First-principles data

Within TASK, a C dangling bond (backed by three C, a C on a Si site of the top layer) with Sb in place of the C near the interface of SiO2 on the polar faces of 4H-SiC (model 4) (1.1 Å into the 4H-SiC from interface 1, the Si face, (0001), of 4H-SiC against SiO2) (remark: one site in one model; shallow levels aren't counted) is found to have a stable charge across the gap of 4H-SiC of 0.00 e.